Simulation summary

Cd incorporated on the Tl sublattice (next to 1 As and 3 P) in rhombohedral TlAlPAs (R3m) (on 1 of 8 sublattice sites) was studied in DFT (PBE), where its calculated ε(lowest unoccupied) − ε(highest occupied) equals 0.000 eV.